Relaxed structures from a DFT study of these cases:
- N on O's site with added H near the interface of amorphous Al2O3 on amorphous In3GaZn2O8
- N on O's site near the interface of amorphous Al2O3 on amorphous In3GaZn2O8

They can include metastable forms and reference structures, such as a clean host or a free molecule. Learned potentials proposed many of the starting structures, and made any amorphous part.

A periodic cell (Al52Ga10HIn30NO157Zn20, charge +2), relaxed in r2SCAN:
271
Lattice="11 0 0 0 11 0 0 0 26.1985" pbc="T T T"
O 0.36 10.108 0.209
In 8.285 3.497 0.321
O 7.535 9.449 0.264
In 2.548 3.751 0.62
O 5.573 7.117 0.628
Zn 6.884 0.193 0.83
Zn 3.569 0.359 0.772
O 9.255 5.157 1.014
Ga 5.738 5.227 1.05
In 3.498 7.45 1.101
In 9.403 9.149 1.101
O 5.969 3.173 1.161
O 1.353 7.764 1.184
O 3.86 5.208 1.425
In 0.097 6.076 1.406
Zn 0.053 2.454 1.588
O 9.184 2.264 1.719
O 3.285 9.69 1.73
O 3.303 2.052 1.922
Zn 1.348 9.734 1.955
O 1.054 3.973 2.279
O 9.418 7.505 2.418
O 5.841 0.096 2.475
O 0.861 0.82 2.556
O 8.847 10.559 2.578
Zn 8.464 5.72 2.693
In 5.324 2.124 2.806
O 6.532 5.607 2.771
O 3.968 7.281 3.17
Zn 4.12 5.195 3.408
Ga 10.337 0.126 3.493
Ga 2.336 1.557 3.46
Zn 8.87 2.744 3.532
In 4.3 9.488 3.549
O 0.565 6.531 3.604
O 0.234 9.463 3.626
O 7.164 1.982 3.935
O 9.438 4.512 4.022
Ga 10.187 7.748 4.112
O 4.71 3.538 4.24
In 7.274 10.704 4.155
O 3.548 0.393 4.276
In 0.649 4.458 4.298
Zn 2.314 7.146 4.252
O 6.137 8.941 4.287
In 6.418 6.891 4.537
O 10.048 1.517 4.617
O 2.65 5.309 4.805
O 1.782 2.588 4.892
O 8.535 7.128 5.021
O 2.924 8.746 5.204
Zn 1.165 9.522 5.372
In 6.336 2.87 5.634
O 8.84 10.168 5.582
O 6.86 4.996 5.707
O 10.845 8.114 5.89
Zn 4.331 0.492 6.031
O 6.372 0.526 5.993
In 3.186 3.874 6.116
In 8.974 5.011 6.06
O 5.109 6.872 6.218
O 0.125 4.872 6.298
In 9.184 1.033 6.477
Zn 1.169 1.641 6.511
O 4.525 2.362 6.62
O 8.16 2.958 6.752
In 8.882 8.406 6.833
O 1.051 10.721 6.85
Zn 0.406 6.593 7.05
In 3.878 8.252 7.072
Zn 5.846 5.485 7.293
O 10.605 2.184 7.424
O 4.319 10.277 7.573
O 2.116 2.865 7.727
O 9.379 6.432 7.661
O 1.777 7.803 7.846
O 7.147 8.721 7.932
O 4.171 4.716 8.036
In 6.454 10.754 7.986
Ga 0.907 9.503 8.208
O 8.384 0.578 8.381
In 4.003 2.54 8.68
In 7.775 2.772 8.847
O 10.156 9.177 8.779
O 5.952 1.714 8.922
O 6.802 4.845 8.874
In 0.363 3.105 9.113
Zn 8.626 5.609 9.239
O 4.379 7.983 9.173
O 9.41 3.864 9.711
Zn 2.273 7.538 9.785
O 1.825 9.668 9.815
In 3.986 10.056 9.831
O 3.322 1.018 9.91
In 6.569 8.139 9.855
In 4.779 5.25 10.014
In 9.259 0.094 10.2
O 10.914 1.295 10.185
O 6.106 10.178 10.153
O 1.824 3.898 10.335
Ga 10.132 8.088 10.324
O 8.497 7.207 10.396
Zn 1.574 0.491 10.574
O 0.52 6.965 10.595
O 4.589 3.283 10.689
Zn 5.913 1.613 10.909
O 7.938 1.679 10.869
O 3.185 6.357 11.029
O 6.008 6.504 11.12
O 9.84 9.535 11.519
Ga 2.955 2.956 11.556
In 1.362 5.422 11.839
In 9.139 3 11.885
O 3.781 9.505 11.974
Zn 7.857 6.44 12.146
O 2.018 1.503 12.156
In 4.498 7.446 12.302
O 10.832 3.984 12.362
O 7.886 4.576 12.568
O 5.304 1.205 12.674
O 6.249 8.544 12.704
O 2.884 4.249 12.848
Zn 5.517 10.319 12.803
O 9.965 1.371 13.226
Ga 9.904 9 13.305
Ga 0.77 1.489 13.493
O 8.699 7.596 13.497
In 2.493 9.411 13.649
O 0.605 8.454 13.796
O 0.79 5.747 13.937
O 3.411 7.501 14.013
Al 10.911 4.263 14.089
Ga 5.874 2.058 14.183
O 5.652 3.899 14.221
Al 7.496 4.246 14.262
O 7.688 2.431 14.4
Zn 3.837 4.521 14.4
N 1.692 0.16 14.5
H 2.558 0.714 14.539
In 7.114 8.48 14.615
O 0.891 2.929 14.669
O 6.334 10.444 14.657
O 9.439 9.967 14.834
O 9.392 4.527 14.934
Al 0.706 7.114 14.964
In 9.101 1.094 15.192
O 7.251 5.728 15.34
O 3.062 9.332 15.776
O 5.208 1.564 15.895
O 4.043 5.761 15.946
Al 8.955 5.951 15.935
O 10.169 7.264 15.877
Al 3.628 7.607 15.889
O 5.604 7.681 15.967
O 2.992 3.515 16.242
O 1.894 6.839 16.203
Al 6.114 0.057 16.281
Al 9.752 8.981 16.323
Al 1.859 10.516 16.336
Al 1.182 2.638 16.42
Al 5.765 5.856 16.418
O 10.357 2.076 16.637
O 8.056 8.516 16.627
Al 2.352 5.168 16.718
O 7.79 0.415 16.776
O 2.005 1.17 16.934
Al 4.525 2.867 16.945
O 0.287 9.733 16.936
O 0.635 4.279 17.064
O 5.738 4.168 17.215
Al 9.766 3.551 17.45
O 5.475 9.853 17.402
O 8.877 5.128 17.495
Al 6.525 8.288 17.506
O 8.03 2.864 17.859
O 3.837 7.742 17.884
O 6.627 6.408 17.974
Al 7.262 4.441 18.123
O 2.572 10.265 18.221
Al 7.895 1.205 18.356
O 4.191 2.035 18.444
Al 4.069 9.402 18.359
O 2.53 5.294 18.466
Al 2.518 1.157 18.743
Al 0.811 9.624 18.691
O 1.411 2.575 18.916
Al 2.693 6.957 18.966
Al 1.103 4.359 19.123
O 6.452 0.595 19.189
O 10.162 3.485 19.238
O 1.305 7.995 19.162
O 6.813 8.556 19.259
O 10.129 9.09 19.28
O 9.312 0.872 19.376
O 0.018 5.737 19.494
O 0.766 0.2 19.601
Al 10.865 1.848 19.599
Al 7.2 6.823 19.7
O 7.492 4.748 19.88
Al 10.648 7.438 19.917
Al 5.052 1.548 19.953
Al 9.409 5.035 20.031
O 8.911 6.814 20.068
O 4.512 9.373 20.152
Al 6.362 10 20.314
Al 9.459 10.347 20.286
O 3.349 0.886 20.405
O 3.415 6.791 20.558
O 5.883 2.852 20.944
O 1.818 4.324 20.923
O 5.912 6.405 20.871
O 7.954 10.21 21.103
O 0.39 1.898 21.338
Al 6.098 4.656 21.312
Al 4.804 7.779 21.301
O 5.545 0.373 21.416
Al 0.921 0.185 21.501
Al 3.775 10.493 21.503
Al 2.937 5.5 21.647
O 0.158 7.418 21.634
O 2.062 9.834 21.574
O 9.775 4.652 21.729
O 10.391 10.376 21.765
O 6.148 8.784 21.976
Al 1.37 3.088 22.104
O 4.347 4.571 22.207
Al 6.429 1.711 22.268
Al 1.703 8.17 22.419
Al 0.13 5.744 22.582
O 3.617 8.277 22.599
O 8.118 2.166 22.697
Al 7.551 9.514 22.672
O 7.153 4.794 22.82
O 1.9 6.327 22.808
Al 8.717 3.897 22.93
O 2.765 2.385 22.987
O 0.689 4.064 23.343
O 3.951 10.894 23.33
O 0.985 0.405 23.469
Al 4.12 3.394 23.518
O 8.976 8.858 23.495
Al 10.441 9.975 23.465
O 7.025 10.993 23.645
O 5.564 2.368 23.69
Al 2.624 0.86 23.9
O 0.734 8.791 23.885
O 10.059 5.948 23.959
O 5.003 6.403 24.081
Al 8.355 1.241 24.242
Al 6.548 5.718 24.235
Al 4.124 7.863 24.22
Al 5.373 10.745 24.382
Al 9.273 7.371 24.487
O 9.785 0.276 24.589
O 9.285 3.464 24.574
O 5.363 9.045 24.838
Al 10.987 4.014 24.938
O 7.563 7.061 24.854
O 3.99 3.383 25.298
Al 0.478 0.673 25.363
O 2.801 8.027 25.356
O 2.304 0.725 25.585
Al 5.66 2.572 25.605
O 6.567 4.557 25.573
O 7.428 1.743 25.669
Al 1.013 8.429 25.65
O 5.158 0.736 25.846
O 0.363 2.413 25.83
Al 6.543 8.162 25.833
O 10.248 7.812 25.884
O 1.027 5.006 25.991

A periodic cell (Al52Ga10HIn30NO157Zn20, charge +2), relaxed in r2SCAN:
271
Lattice="11 0 0 0 11 0 0 0 26.1985" pbc="T T T"
O 0.308 10.071 0.214
O 7.518 9.479 0.258
In 8.216 3.52 0.413
In 2.54 3.755 0.647
O 5.512 7.16 0.608
Zn 6.905 0.243 0.805
Zn 3.572 0.348 0.779
O 9.214 5.186 0.999
Ga 5.713 5.278 1.046
In 3.444 7.456 1.105
In 9.376 9.109 1.087
O 5.966 3.205 1.157
O 1.297 7.739 1.165
O 3.839 5.22 1.427
In 0.078 6.032 1.419
Zn 0.035 2.435 1.622
O 9.17 2.24 1.716
O 3.261 9.676 1.734
O 3.286 2.044 1.922
Zn 1.327 9.719 1.953
O 1.028 3.989 2.272
O 5.835 0.116 2.439
O 9.445 7.493 2.418
O 0.857 0.801 2.557
O 8.852 10.52 2.586
Zn 8.456 5.731 2.705
In 5.325 2.13 2.795
O 6.522 5.642 2.751
O 3.94 7.27 3.166
Zn 4.122 5.194 3.42
Ga 10.328 0.109 3.5
Ga 2.331 1.54 3.471
Zn 8.871 2.74 3.536
O 0.575 6.522 3.633
O 0.243 9.45 3.638
In 4.297 9.464 3.55
O 7.163 1.972 3.936
O 9.445 4.517 4.011
Ga 10.206 7.749 4.124
In 7.271 10.704 4.137
O 4.702 3.529 4.222
O 6.162 8.93 4.205
O 3.519 0.356 4.283
In 0.649 4.444 4.317
Zn 2.321 7.131 4.291
O 10.056 1.514 4.613
In 6.428 6.898 4.551
O 2.655 5.298 4.837
O 1.771 2.577 4.896
O 8.557 7.139 5.027
O 2.975 8.715 5.235
Zn 1.214 9.51 5.345
In 6.326 2.872 5.623
O 8.837 10.17 5.593
O 6.865 4.985 5.661
O 10.875 8.117 5.921
Zn 4.302 0.487 6.037
O 6.33 0.488 5.968
In 8.966 5.014 6.048
In 3.162 3.864 6.153
O 0.109 4.814 6.326
O 5.214 6.956 6.28
In 9.182 1.048 6.47
Zn 1.192 1.584 6.523
O 4.522 2.358 6.612
O 8.158 2.95 6.748
In 8.894 8.412 6.839
O 1.26 10.651 6.855
Zn 0.41 6.554 7.039
In 3.91 8.252 7.117
Zn 5.889 5.474 7.284
O 10.65 1.886 7.593
O 4.31 10.309 7.643
O 9.386 6.438 7.659
O 2.138 2.844 7.756
O 1.816 7.722 7.88
O 7.198 8.763 8.008
In 6.456 10.765 7.964
O 4.205 4.715 8.059
Ga 0.963 9.431 8.167
O 8.371 0.563 8.386
In 4.029 2.566 8.682
In 7.789 2.774 8.832
O 10.226 9.175 8.818
O 5.95 1.699 8.891
O 6.877 4.821 8.893
In 0.395 3.039 9.091
Zn 8.666 5.62 9.249
O 4.398 8.005 9.246
O 9.467 3.862 9.754
Zn 2.351 7.443 9.797
O 1.866 9.668 9.788
In 3.982 10.112 9.837
In 6.609 8.202 9.92
In 4.917 5.235 9.99
In 9.329 0.086 10.141
O 3.283 1.159 10.136
O 6.086 10.249 10.217
O 8.564 7.224 10.418
Ga 10.225 8.06 10.354
Zn 1.487 0.413 10.521
O 10.895 1.385 10.465
O 1.843 3.678 10.453
O 4.742 3.294 10.697
O 0.596 6.899 10.659
O 7.955 1.662 10.846
Zn 5.979 1.541 10.882
O 3.258 6.232 11.068
O 6.083 6.511 11.132
Ga 3.158 2.736 11.505
O 9.909 9.545 11.516
In 9.122 3.006 11.835
In 1.478 5.258 11.84
O 3.792 9.491 11.92
Zn 7.911 6.484 12.155
In 4.535 7.456 12.256
O 2.033 1.226 12.355
O 10.93 3.696 12.548
O 8.03 4.624 12.633
O 5.242 1.252 12.668
O 6.277 8.568 12.665
Zn 5.54 10.35 12.739
O 2.846 3.915 12.911
O 9.884 1.282 13.257
Ga 0.563 1.937 13.297
Ga 9.896 9.087 13.31
O 8.728 7.652 13.52
In 2.515 9.439 13.559
N 2.097 0.559 13.72
O 0.724 5.795 13.83
O 0.62 8.586 13.839
O 3.42 7.524 13.962
H 2.863 1.049 14.188
Ga 5.887 2.079 14.169
O 5.679 3.929 14.179
Al 10.893 4.33 14.233
Al 7.515 4.268 14.293
O 7.691 2.457 14.444
Zn 3.844 4.462 14.373
In 7.09 8.501 14.585
O 6.325 10.464 14.648
O 0.837 2.96 14.794
Al 0.697 7.157 14.899
O 9.446 9.984 14.888
O 9.38 4.558 15.071
In 9.1 1.103 15.239
O 7.231 5.754 15.351
O 2.968 9.392 15.641
Al 3.607 7.612 15.82
O 5.203 1.588 15.883
O 4.017 5.752 15.887
O 10.196 7.272 15.869
O 5.565 7.696 15.939
Al 8.903 6.042 16.008
O 1.889 6.85 16.121
Al 6.099 0.074 16.27
O 2.962 3.508 16.295
Al 9.749 8.965 16.335
Al 5.726 5.862 16.401
Al 1.174 2.623 16.542
O 8.061 8.423 16.615
Al 1.909 10.38 16.565
O 2.003 1.074 16.741
O 10.336 2.066 16.714
Al 2.326 5.181 16.691
O 7.772 0.403 16.791
Al 4.502 2.863 16.956
O 0.589 4.345 17.012
O 0.292 9.701 16.986
O 5.698 4.178 17.209
Al 9.73 3.607 17.393
O 5.447 9.85 17.369
Al 6.508 8.284 17.486
O 8.828 5.183 17.555
O 8 2.89 17.831
O 3.762 7.774 17.833
O 6.554 6.427 17.966
Al 7.212 4.452 18.131
O 2.602 10.254 18.247
Al 7.863 1.232 18.354
O 4.159 2.004 18.44
O 2.488 5.324 18.437
Al 4.107 9.383 18.403
O 1.383 2.573 18.688
Al 2.508 1.144 18.755
Al 0.745 9.618 18.773
Al 2.655 6.975 18.964
Al 1.044 4.395 19.082
O 6.42 0.611 19.174
O 10.175 3.514 19.178
O 1.269 8.009 19.185
O 6.762 8.576 19.241
O 10.081 9.118 19.312
O 9.286 0.89 19.362
O 0.78 0.243 19.535
Al 10.837 1.863 19.512
O 10.977 5.779 19.451
Al 7.144 6.835 19.702
O 7.443 4.761 19.874
Al 10.588 7.449 19.942
Al 5.033 1.561 19.985
Al 9.37 5.06 19.964
O 8.855 6.835 20.04
O 4.48 9.376 20.166
Al 6.322 10.013 20.328
Al 9.398 10.384 20.302
O 3.299 0.91 20.418
O 3.381 6.805 20.552
O 1.794 4.314 20.869
O 5.87 6.414 20.873
O 5.866 2.853 20.967
O 7.904 10.245 21.107
O 0.408 1.937 21.237
Al 6.075 4.657 21.33
Al 4.771 7.775 21.339
O 5.505 0.386 21.397
Al 0.906 0.231 21.502
O 2.009 9.843 21.525
Al 3.732 10.499 21.513
O 9.78 4.658 21.636
Al 2.884 5.508 21.633
O 0.072 7.46 21.647
O 10.36 10.445 21.748
O 6.115 8.803 21.975
Al 1.32 3.122 22.089
O 4.306 4.593 22.196
Al 6.457 1.694 22.32
Al 1.636 8.179 22.4
Al 0.045 5.778 22.542
O 3.557 8.315 22.593
O 8.121 2.3 22.692
Al 7.486 9.589 22.696
O 7.125 4.869 22.828
O 1.827 6.321 22.786
O 2.713 2.445 23.003
Al 8.759 4.104 22.98
O 0.584 4.069 23.331
O 3.917 10.936 23.312
O 0.975 0.461 23.421
Al 10.38 10.008 23.445
Al 4.092 3.428 23.518
O 8.917 8.909 23.487
O 6.958 0.099 23.579
O 5.533 2.409 23.69
O 9.754 5.891 23.786
Al 2.601 0.901 23.898
O 0.691 8.836 23.867
O 4.941 6.454 24.037
Al 6.484 5.773 24.234
Al 4.076 7.918 24.221
Al 8.509 1.533 24.274
Al 9.178 7.383 24.438
Al 5.347 10.813 24.368
O 9.787 0.334 24.575
O 9.292 3.361 24.602
O 5.32 9.106 24.827
O 7.481 7.123 24.85
Al 0.02 3.865 24.97
O 3.956 3.401 25.301
O 2.749 8.039 25.35
Al 0.479 0.615 25.378
O 2.295 0.629 25.568
Al 5.641 2.604 25.594
O 6.529 4.607 25.568
Al 0.961 8.415 25.631
O 7.413 1.793 25.66
O 5.136 0.78 25.843
O 10.209 7.772 25.807
Al 6.486 8.223 25.839
O 0.41 2.344 25.861
O 0.981 4.964 25.967

A periodic cell (Al52Ga10HIn30NO157Zn20, charge +2), relaxed in r2SCAN:
271
Lattice="11 0 0 0 11 0 0 0 26.1985" pbc="T T T"
O 7.531 9.481 0.248
O 0.33 10.065 0.204
In 8.216 3.543 0.423
In 2.543 3.761 0.641
O 5.503 7.149 0.578
Zn 6.973 0.259 0.846
Zn 3.595 0.359 0.799
O 9.209 5.217 0.979
Ga 5.709 5.273 1.047
In 3.449 7.463 1.101
In 9.391 9.117 1.081
O 5.975 3.214 1.163
O 1.307 7.734 1.152
O 3.834 5.23 1.416
In 0.087 6.026 1.421
Zn 0.042 2.444 1.618
O 9.177 2.261 1.71
O 3.263 9.678 1.728
O 3.282 2.065 1.91
Zn 1.33 9.729 1.956
O 1.015 4.017 2.257
O 5.84 0.133 2.432
O 9.439 7.509 2.406
O 0.854 0.81 2.544
O 8.836 10.554 2.544
O 6.521 5.664 2.735
Zn 8.451 5.757 2.697
In 5.314 2.14 2.801
O 3.942 7.281 3.16
Zn 4.109 5.218 3.412
Ga 10.309 0.125 3.487
Ga 2.324 1.558 3.459
Zn 8.864 2.768 3.53
O 0.562 6.541 3.618
O 0.224 9.467 3.617
In 4.284 9.48 3.555
O 7.156 2 3.925
O 9.436 4.545 4
Ga 10.188 7.764 4.116
In 7.259 10.728 4.139
O 4.697 3.561 4.205
O 6.152 8.952 4.199
O 3.549 0.401 4.254
In 0.635 4.466 4.317
Zn 2.306 7.155 4.278
In 6.407 6.918 4.545
O 10.042 1.537 4.587
O 2.638 5.324 4.813
O 1.76 2.607 4.863
O 8.534 7.165 5.009
O 2.947 8.748 5.206
Zn 1.179 9.523 5.349
In 6.323 2.911 5.613
O 8.844 10.197 5.553
O 6.846 5.026 5.651
O 10.843 8.14 5.9
Zn 4.315 0.517 6.021
O 6.352 0.527 5.974
In 8.949 5.051 6.043
In 3.161 3.899 6.132
O 0.089 4.865 6.321
O 5.18 6.983 6.267
In 9.148 1.084 6.445
Zn 1.185 1.611 6.495
O 4.523 2.389 6.585
O 8.144 3.001 6.736
In 8.863 8.453 6.825
O 1.232 10.686 6.837
Zn 0.386 6.603 7.047
In 3.885 8.289 7.104
Zn 5.873 5.514 7.282
O 10.627 1.947 7.522
O 4.312 10.325 7.594
O 2.119 2.891 7.694
O 9.359 6.487 7.651
O 1.785 7.801 7.857
O 4.183 4.748 8.031
O 7.181 8.803 8.013
In 6.426 10.806 7.988
Ga 0.933 9.514 8.187
O 8.343 0.61 8.358
In 4.006 2.595 8.646
In 7.774 2.815 8.827
O 10.175 9.242 8.797
O 5.942 1.755 8.906
O 6.835 4.863 8.892
In 0.369 3.109 9.013
Zn 8.627 5.659 9.231
O 4.378 8.071 9.245
O 9.444 3.913 9.706
Zn 2.28 7.548 9.779
O 1.805 9.713 9.82
In 3.937 10.163 9.822
O 3.254 1.13 9.915
In 6.565 8.217 9.921
In 4.835 5.275 9.978
In 9.291 0.116 10.111
O 6.046 10.261 10.241
O 1.801 3.875 10.317
Ga 10.148 8.121 10.326
O 10.816 1.457 10.38
O 8.507 7.253 10.414
Zn 1.474 0.535 10.548
O 0.519 6.976 10.601
O 4.633 3.326 10.697
Zn 5.933 1.679 10.903
O 7.934 1.699 10.854
O 3.194 6.342 11.013
O 6.029 6.508 11.145
Ga 2.988 2.899 11.461
O 9.855 9.58 11.517
In 9.248 2.96 11.775
In 1.379 5.383 11.774
O 3.735 9.598 11.99
Zn 7.894 6.44 12.133
O 2.06 1.47 12.16
In 4.464 7.53 12.214
O 10.98 3.759 12.482
O 6.243 8.579 12.632
O 5.321 1.268 12.698
O 8.126 4.601 12.661
Zn 5.598 10.386 12.665
O 2.826 4.163 12.84
O 10.024 1.369 13.299
Ga 9.892 9.084 13.297
Ga 0.772 1.928 13.363
O 8.71 7.652 13.508
In 2.522 9.585 13.642
O 0.571 5.913 13.735
O 0.637 8.676 13.897
O 3.407 7.522 13.954
Al 10.858 4.384 14.135
Ga 5.903 2.086 14.209
O 5.722 3.941 14.191
Zn 3.953 4.643 14.184
H 2.862 1.157 14.293
Al 7.572 4.247 14.302
N 1.974 0.679 14.455
O 7.701 2.449 14.515
In 7.052 8.467 14.551
O 6.341 10.433 14.648
O 0.884 3.138 14.79
Al 0.709 7.18 14.881
O 9.442 9.985 14.878
In 9.149 1.102 15.2
O 9.426 4.535 15.15
O 7.266 5.714 15.387
O 2.982 9.275 15.7
Al 3.613 7.54 15.792
O 1.779 0.872 15.915
O 5.224 1.557 15.934
O 4.034 5.667 15.886
O 10.215 7.279 15.884
O 5.558 7.631 15.94
Al 8.926 6.044 16.048
O 1.898 6.754 16.077
Al 6.156 0.046 16.262
Al 9.712 8.955 16.305
O 2.949 3.376 16.413
Al 5.748 5.798 16.406
Al 1.18 2.612 16.489
Al 1.869 10.248 16.535
O 8.052 8.372 16.603
O 10.377 2.049 16.681
Al 2.362 5.101 16.675
O 7.827 0.374 16.789
Al 4.519 2.808 17.028
O 0.257 9.679 17.035
O 0.619 4.315 17.098
Al 9.771 3.6 17.347
O 5.713 4.125 17.253
O 5.489 9.825 17.354
Al 6.5 8.244 17.479
O 8.866 5.174 17.607
O 8.062 2.868 17.84
O 3.731 7.809 17.828
O 6.56 6.386 17.973
Al 7.243 4.414 18.142
O 2.684 10.492 18.11
Al 7.902 1.204 18.343
Al 4.103 9.432 18.35
O 2.506 5.325 18.425
O 4.17 1.955 18.541
O 1.408 2.308 18.462
Al 0.636 9.592 18.804
Al 2.655 6.981 18.949
Al 2.583 1.101 19.03
Al 1.027 4.415 19.019
O 6.463 0.591 19.183
O 10.286 3.478 19.158
O 1.279 8.038 19.188
O 6.766 8.541 19.236
O 9.329 0.851 19.354
O 10.03 9.093 19.372
Al 10.88 1.796 19.465
O 10.991 5.789 19.46
O 0.823 0.154 19.607
Al 7.148 6.809 19.697
O 7.468 4.711 19.882
Al 9.384 5.031 19.944
Al 10.561 7.432 19.977
Al 5.106 1.521 20.053
O 8.851 6.8 20.055
O 4.463 9.391 20.126
Al 6.328 9.976 20.321
Al 9.392 10.384 20.359
O 3.39 6.791 20.532
O 3.331 0.899 20.601
O 1.826 4.248 20.794
O 5.88 6.371 20.86
O 5.919 2.812 21.007
O 7.898 10.222 21.128
O 0.475 1.914 21.183
Al 6.103 4.621 21.333
Al 4.782 7.728 21.322
O 5.548 0.337 21.419
Al 0.916 0.209 21.574
O 9.795 4.636 21.618
Al 2.899 5.465 21.578
O 2.003 9.812 21.567
Al 3.754 10.4 21.601
O 0.057 7.456 21.668
O 10.351 10.459 21.802
O 6.112 8.769 21.945
Al 1.345 3.106 22.071
O 4.321 4.566 22.162
Al 6.495 1.646 22.37
Al 1.634 8.165 22.404
Al 0.047 5.761 22.532
O 3.588 8.34 22.57
O 8.155 2.278 22.713
O 1.843 6.294 22.727
Al 7.458 9.566 22.71
O 7.144 4.855 22.829
O 2.734 2.466 23.012
Al 8.778 4.098 22.979
O 0.593 4.058 23.303
O 1.014 0.499 23.433
O 3.94 10.93 23.357
Al 4.121 3.434 23.519
O 8.892 8.878 23.496
Al 10.341 9.966 23.481
O 6.952 0.077 23.59
O 5.553 2.404 23.703
O 9.755 5.869 23.773
Al 2.64 0.933 23.919
O 0.69 8.831 23.868
O 4.95 6.447 23.972
Al 6.486 5.762 24.227
Al 4.098 7.913 24.207
Al 8.569 1.565 24.309
Al 9.176 7.352 24.449
Al 5.365 10.809 24.415
O 9.809 0.322 24.589
O 9.318 3.36 24.604
O 5.345 9.089 24.817
O 7.482 7.102 24.859
Al 0.046 3.858 24.958
O 3.97 3.405 25.299
O 2.76 8.028 25.324
Al 0.513 0.61 25.376
O 2.322 0.636 25.583
Al 5.656 2.607 25.604
O 6.523 4.597 25.556
Al 0.973 8.408 25.631
O 7.439 1.797 25.668
O 10.216 7.772 25.796
Al 6.503 8.217 25.848
O 5.158 0.789 25.868
O 0.428 2.341 25.852
O 0.992 4.971 25.944
